{"compound": "CH2CHCH* → CHCHCH* + H* on Co/Si-terminated CoSi2(110)", "method": "harmonic transition-state theory on optB88-vdW//rev-vdW-DF2", "remark": "the same calculation in rev-vdW-DF2 missed its lab check on barriers", "log10 of the forward rate constant in s⁻¹ (200 °C)": 4.4, "log10 of the forward rate constant in s⁻¹ (300 °C)": 6.0, "log10 of the forward rate constant in s⁻¹ (400 °C)": 7.1, "log10 of the backward rate constant in s⁻¹ (300 °C, per site at unit coverages)": 2.6}
{"compound": "gas-phase reaction AsCl2(NCO) → AsCl2 + NCO", "method": "r2SCAN-D4//PBE0-D3(BJ)", "remark": "not checked against measurements", "bond dissociation enthalpy at 298 K [kJ/mol]": 304.9}
{"compound": "V (vanadium)", "space_group": "Im-3m", "system": "slip on (100) with slip vector [001]", "method": "RPBE on r2SCAN geometries", "remark": "not checked against measurements", "unstable stacking fault energy (relaxed only along the normal) [mJ/m²]": 2018}
{"compound": "a-HfO2 (6.7 OH/nm²)", "system": "reaction [I]* + HfCp(NMe2)3 → NMe2* + [I]Hf(C5H5)(NMe2)2 (HfCp(NMe2)3 = (cyclopentadienyl)tris(dimethylamido)hafnium) at a full inhibitor layer of iodoethane (bound by EtI → C2H5* + I*; 1.7 per nm²), less one molecule per cell,, in-plane cell area 1.19 nm²", "method": "optB88-vdW//r2SCAN+rVV10", "remark": "not checked against measurements; in the adsorbed product the ligand only bridges to the surface; one patch of a glass that a learned potential made", "reaction energy (from the separated reactants to the adsorbed products) [eV]": -0.30}
{"compound": "amorphous Si3N4 with 4.3 NH2 and 4.3 NH per 100 Å² of surface", "system": "MoF6 adsorbed on a full inhibitor layer of acetic acid (bound by AcOH + NH2* → C2H3O2* + NH3; 4.3 per nm²), less one molecule per cell,, in-plane cell area 1.16 nm²", "method": "r2SCAN+rVV10", "remark": "not checked against measurements; one patch of a glass that a learned potential made; the slab has a lower form", "molecular adsorption energy (negative if bound) [eV]": -0.90}
{"compound": "diamond cubic Si", "space_group": "Fd-3m", "system": "interstitial Zr, net spin 2 μB at charge +2 and 3 μB at charge +1", "method": "r²SCAN", "remark": "the spin is unsure; such energies were too low in their lab check", "vertical emission energy if radiative (electron capture at charge +2) [eV]": 0.68, "vertical photoionization energy (hole release from charge +2) [eV]": 0.10}
{"compound": "gas-phase ligand exchange Ti(CH3CH(CH3)O)4 + AlH3 → TiH(CH3CH(CH3)O)3 + AlH2(CH3CH(CH3)O)", "method": "ωB97M-V//ωB97X-D3(BJ)", "remark": "not checked against measurements", "reaction enthalpy at 298 K [kJ/mol]": 6.5, "Gibbs energy of reaction at 100 °C and 1 bar [kJ/mol]": -11.0, "Gibbs energy of reaction at 200 °C and 1 bar [kJ/mol]": -16.2, "Gibbs energy of reaction at 300 °C and 1 bar [kJ/mol]": -21.6, "Gibbs energy of reaction at 400 °C and 1 bar [kJ/mol]": -27.1}
{"compound": "isolated neutral Mn–Te atom pair", "system": "lowest-energy state found, with respect to the isolated atoms", "method": "scalar-relativistic CCSD(T)", "remark": "not checked against measurements", "interaction energy (0.7 Å apart) [eV]": 641.3, "interaction energy (0.8 Å apart) [eV]": 400.4, "interaction energy (0.9 Å apart) [eV]": 259.4, "interaction energy (1 Å apart) [eV]": 169.5, "interaction energy (1.1 Å apart) [eV]": 109.8, "interaction energy (1.2 Å apart) [eV]": 71.67}